Computed values

RPBE on r²SCAN geometries run on MoP (P-6m2), dissolved Ge, rich limits set by the pure elements or spontaneous vacancies, ignoring other compounds (remark: the same calculation in r2SCAN missed its lab check) finished: equilibrium activation energy for diffusion by the P vacancy mechanism, relative to its most stable site (Mo-rich limit) = 3.33 eV, activation energy for P-vacancy-mediated diffusion at equilibrium under P-rich conditions, referenced to the most stable site = 4.58 eV
HSE06 run on β-Ga2O3 (C2/m), C on O's site next to a vacancy of O, charge -1, spin 1/2, on the O site with 3 Ga at a mean 1.91 Å and the O site with 4 Ga at a mean 2.01 Å, about Cs symmetry, nucleus: Ga with 3 O at 1.86 to 1.89 Å, with the most spin (remark: this charge is never the stable one; the isotropic part lacks core polarization) finished: ⁶⁹Ga principal hyperfine coupling constant (smallest in magnitude) = 3107 MHz, ⁶⁹Ga principal hyperfine coupling constant (second largest in magnitude) = 3107 MHz, largest-magnitude principal value of the ⁶⁹Ga hyperfine tensor = 3366 MHz
r²SCAN with half a core hole run on amorphous In-Ga mixed oxide with a molar In-to-Ga ratio of 2:1, O atom (neighbours Ga at 1.82 Å (which has 5 O), Ga at 1.91 Å (6 O), In at 2.15 Å (6 O)), quenched, defect-free, sample ID 3, 1 eV broadening applied, energy calibrant: measured ZnO peak (remark: such values missed their lab check; a learned potential made the glass) finished: O K-edge onset energy (σ = 0.25 Mb) = 532.28 eV, centre of gravity of the oxygen K-edge X-ray absorption spectrum over 528–548 eV = 539.48 eV, X-ray absorption peak energy E_p (O K edge, 1st of 2 peaks) = 534.9 eV, energy position of oxygen K-edge XANES peak 2 of 2 = 541.0 eV
r²SCAN+rVV10 run on EtOH adsorbed on GaN(10-10), with one OH on each top Ga and one H on each top N, associative (non-dissociative) adsorption at 1.01 nm⁻² finished: E_def(surface) = 0.29 eV, distortion energy of the adsorbate, E_dist,ads = 0.06 eV, ΔE_int of the deformed adsorbate and slab = -1.16 eV, non-local van der Waals contribution to the adsorption energy = -0.23 eV
LC-ωPBE-D3(BJ)/SMD//B3LYP-D4 with no outer waters run on the aqueous conversion of [Y(C4H3O6)(H2O)6] (capped square antiprismatic, singlet, ligand bound by 1 alcohol O and 2 carboxyl O, protonated at alcohol O) to [Y(C4H3O6)(H2O)5] (dodecahedral, singlet, ligand bound by 1 alcohol O and 2 carboxyl O, protonated at alcohol O), balanced by liquid water; ligand, in any protonation state: L-tartrate (remark: not checked against measurements) finished: standard free energy change ΔG° at 25 °C = -15.6 kJ/mol
r²SCAN+rVV10 run on short-circuited TiN(111)/Pca2_1-Hf₀.₅Zr₀.₅O₂(001)/TiN(111) heterostructure with each electrode terminated by its Ti plane, 8 cation planes thick, ordered alloy, rock-salt TiN strained to fit the film, abrupt single-domain model, polarization counted from cubic fluorite, with Mo in place of the metal of the electrode's first plane at its top interface, polarized toward the top interface, at the interface that the polarization points away from (remark: not checked against measurements) finished: number of contacts from film Hf to electrode Ti, normalized by interface area = 13.9 per nm², minimum d(Hf–Ti) across the interface (film Hf, electrode Ti) = 2.96 Å, mean interfacial bond length between film Hf and electrode Ti = 3.48 Å
r²SCAN+rVV10 run on bare Ir(111), band of the skeletal bend at C bonded to three C and Ru (mixed with the C-C stretch of CH2 bonded to two C; skeletal bend at CH bonded to two C and Ru; the lower in wavenumber of 2 such; one mode per cell) at the reacting site after the step Ru(EtCp)2 → C14H17Ru* + H* (Ru(EtCp)2 dissociates at a C-H bond of an ethyl's CH3), 1.0 nm² cell (remark: the product may have lower forms) finished: fraction of the band's vibrational character from the assigned motion = 27 %
BEEF-vdW on rescaled rev-vdW-DF2 geometries run on Ta in place of one Si atom 0.4 Å below the Sc-terminated ScSi(010) surface, axes c < a < b (remark: the same calculation in rev-vdW-DF2 missed its lab check on pure metals; reference state: run without spin, though it may be magnetic) finished: segregation energy relative to the equivalent site 5.4 Å below the surface (negative if this site is favored) = -0.22 eV
HSE06-D3(BJ)//r²SCAN+rVV10 run on β-Si3N4(0001) with 6.0 NH2 and 6.0 NH per nm², reaction N-H* + GeF4 → N-GeF3* + HF (first ligand exchange), 1.50 nm² cell finished: calculated thin-slab band gap with surface states for the starting surface = 4.14 eV, ε_HOMO of the starting slab relative to the vacuum level = -4.86 eV, lowest unoccupied energy level of the starting slab with respect to vacuum = -0.73 eV, calculated thin-slab band gap with surface states for the activated complex = 4.36 eV, calculated band gap of the thin slab after the reaction step (surface states included, any gas-phase product removed) = 4.33 eV, vacuum-aligned highest occupied eigenvalue of the slab in the final state without any gas-phase product = -5.62 eV
rev-vdW-DF2//r²SCAN+rVV10 run on CH₄ adsorption on SH- and H-covered Ge(100)-2×1, one SH and one H per dimer, all SH on the same side of the row, associative (non-dissociative) adsorption at 0.78 nm⁻² (remark: not checked against measurements) finished: E_slab+ads − E_slab − E_ads,free = -0.12 eV
DD-r²SCAN run on ZnTe, substitutional Ge on the Zn site, net magnetization 1 μB (q = +1), 0 μB (q = 0) (remark: such barriers missed their lab check, and real ones can be far lower) finished: classical activation energy for electron capture at charge +1, from the CC diagram = 1.50 eV, non-radiative electron-capture barrier by Marcus theory, starting from charge state +1 = 1.63 eV, classical activation energy for hole capture at charge 0, from the CC diagram = 0.67 eV, Marcus barrier for hole capture in charge state 0 = 0.44 eV
optB88-vdW on rev-vdW-DF2 geometries run on unfunctionalized ZrN(100), ordered monolayer of the carboxylic acid C7H6O2 (R-COOH → RCOO* + ½ H2, R = phenyl), 3.18 × 10¹⁴ molecules/cm², 1 per cell (remark: not checked against measurements) finished: grafting energy per molecule from the vapour onto the ungrafted surface (favourable when negative) = -3.45 eV
PBEsol ΔSCF on r²SCAN geometries run on MgO, substitutional Ni on the Mg site, charge +2, atom: Mg with 6 O at 2.04 to 2.35 Å, 4.3 Å from the defect (remark: such values missed their lab check, which had only other elements; the frozen core may make Mg's shifts 10 to 20% too large) finished: Mg 2p BE shift vs. pristine crystal = 0.77 eV
rev-vdW-DF2 run on α-cristobalite SiO2(101) with 4.9 single silanols per nm², band of the bend of OH bonded to two Hf (the higher in wavenumber of 2 such; one mode per cell) at the reacting site after the step Hf-O-H* + HfCl4 → Hf-O-HfCl3* + HCl (earlier: HfCl4 binds at O-H and loses Cl as HCl, then H2O replaces the grafted group's Cl with OH, releasing HCl (three times)), 1.6 nm² cell (remark: not checked against measurements; the product may have lower forms) finished: infrared intensity I_⊥ (per cell, field perpendicular to the surface plane) = 35 km/mol
r²SCAN ΔSCF on r²SCAN+rVV10 geometries run on HfO₂(1̄11) (monoclinic, fluorinated, F coverage 18.3 nm⁻²), surface Hf atom (bonded to 3 O, 4 F and H; 2.2 Å below the adsorbate-free surface's top heavy atom) beside intact adsorbed trisilylamine, areal coverage of 0.76 per square nanometer (remark: its lab check passed, but had no case like this; the surface is metastable, as it has a lower form; a bond of the surface opens; less sure, as electrons probably drifted into a level that the hole pulls down; less sure for a transition metal in a compound) finished: Hf 4f7/2 core-level shift with respect to the substrate line = 0.75 eV, Hf 4f7/2 final-state shift vs. the substrate line = 0.08 eV
r²SCAN molecular dynamics run on Si(111), with one H on each top Si atom, after 5.2 exchanges per nm² of H for Cl, one impact of a neutral 50 eV Ar atom, incident along the normal, aimed at a point 0.1 Å from the highest Si atom, on a line that passes 0.10 Å from H 1.5 Å above the top and 0.10 Å from Si at the top, slab at 0 K (remark: one trajectory, not a mean) finished: kinetic energy of the retained atoms at the end of the 454 fs run = 2.80 eV, net potential energy gained by the end of the 454 fs simulation = 12.02 eV, energy lost to the surrounding solid (modeled as damping) by the end of the simulation at 454 fs = 21.02 eV
r²SCAN+rVV10 run on hydroxylated anatase TiO2(001), with 4.7 terminal OH per nm², N atom (bonded to 2 H and C, and to Ti of the surface) of intact adsorbed BuNH2, coverage 0.78 per nm² (remark: the real surface's full reconstruction is left out; at best metastable, as a reacted form is lower) finished: N-H bond distance = 1.02 Å, N-C bond distance = 1.48 Å, d(N–Ti_surf) = 2.25 Å, vertical distance above the highest heavy atom of the adsorbate-free surface = 0.5 Å
r²SCAN with semicore states run on amorphous Ga-Zn mixed oxide with a molar Ga-to-Zn ratio of 1:2, O atom (bonded to 1 Ga and 2 Zn at 1.81 to 1.95 Å), no defects, quench #5 (remark: such values missed their lab check; a learned potential made the glass) finished: C_Q (e²qQ/h) of ¹⁷O = 4.36 MHz
PBEsol on r²SCAN geometries run on hexagonal Pd₂Si (P6̄2m, No. 189), Al diffusing by the vacancy mechanism, Pd-substitutional, in a pair with V_Pd, rich limits at Δμ_i = 0 or zero vacancy formation energy, whichever is reached first, without other compounds (remark: the same calculation in r2SCAN missed its lab check; diffusion in real samples may be far faster) finished: activation energy of diffusion with equilibrium vacancies, Pd-rich = 2.84 eV, activation energy of diffusion with equilibrium vacancies, Si-rich = 1.69 eV
r2SCAN run on amorphous In-Zn mixed oxide with a molar In-to-Zn ratio of 1:2, Zn atom (bonded to 3 O; 3.92 Å from the defect) at an O vacancy (charge 0; the missing O was bonded to 2 In and 2 Zn; nearest metals Zn at 1.5 Å, Zn at 1.6 Å, In at 2.3 Å, In at 2.6 Å and Zn at 2.9 Å) (remark: not checked against measurements; a learned potential made the glass; with the core hole its sign may differ) finished: Zn 1s XPS binding energy shift (initial-state approximation) referenced to the mean of all Zn sites in the defect-free film = 0.71 eV, defect-induced initial-state shift in the Zn 1s binding energy of the same atom = -0.06 eV
HSE06 run on regular C-C bond with an additional F near the polar 4H-SiC/SiO₂ interface (model 4), interface 1 (SiO₂ on the silicon face, (0001), of 4H-SiC), 1.1 Å into the 4H-SiC (remark: one site in one model; the passivant doesn't stay bonded at the defect; its depth differs with its charge) finished: shortest bond distance from the F atom, to a neighbouring Si, charge state -1 = 1.697 Å, partial charge of the fluorine atom from intrinsic atomic orbitals, charge state -1 = -0.62 e
RPBE//rev-vdW-DF2 run on SiClF₃ on Si-terminated tetragonal WSi₂(112) with 9.6 preadsorbed F atoms per nm², simulation cell of 1.24 nm² in the surface plane (remark: the same calculation in rev-vdW-DF2 missed its lab check on clean surfaces; the surface itself rearranges; may include a further rebuilding of the surface) finished: chemisorption or physisorption energy (negative if bound) = 0.10 eV, weakening of adsorption relative to the clean surface (positive if weaker) = -0.02 eV
HSE06 run on AlN, Zn–Ti complex (Zn_Al–Ti_Al), lowest-energy configuration for each charge state (remark: not checked against measurements) finished: formation energy relative to the unstrained crystal at -1.5% hydrostatic volume strain, charge +1, Fermi energy at the valence band edge = 134 meV, formation energy relative to the unstrained crystal at +1.5% hydrostatic volume strain, charge +1, Fermi energy at the valence band edge = -133 meV, ΔE_form (-2% biaxial strain, (001) plane, q = +1, E_F at VBM) = 247 meV, ΔE_form (+2% biaxial strain, (001) plane, q = +1, E_F at VBM) = -244 meV, strain-induced shift in formation energy for the lowest-energy defect orientation, uniaxial stress along [100], -1% strain, q = +1, E_F = E_VBM = 36 meV, strain-induced shift in formation energy for the lowest-energy defect orientation, uniaxial stress along [100], +1% strain, q = +1, E_F = E_VBM = -46 meV
DD-PBE0 on HSE06 geometries run on α-Al₂O₃, Zn–La complex (Zn_Al–La_Al), charge 0, spin 1/2, about C1 symmetry, nucleus: O with 2 Al at 1.87 to 1.91 Å, 1 Zn at 2.06 Å, 1 O at 2.14 Å and 1 La at 2.19 Å, 2.14 Å from the atom with the most spin finished: ¹⁷O isotropic hyperfine coupling constant = -83.6 MHz, uniaxial hyperfine constant b of the oxygen-17 nucleus (A∥ = a + 2b) = -58.4 MHz, ¹⁷O C_Q = -5.34 MHz, ∫(ρ↑ − ρ↓) dV over the atom's Voronoi cell = 0.342 electrons